- BaB2SnO6 (space group No. 148), on the lattice of BaB2TiO6: WC calculated band gap 4.0 eV